Calculated properties

ordered Ga0.25Al0.75Sb (space group P-43m), Sb_Ga center by r²SCAN+rVV10 with HSE06 band edges (remark: further charges may be stable) -> (2+/+) double donor level above the valence band 0.38 eV, (2+/+) double donor level below the conduction band 0.74 eV, (+/0) donor level above the valence band 0.77 eV, (+/0) donor level below the conduction band 0.36 eV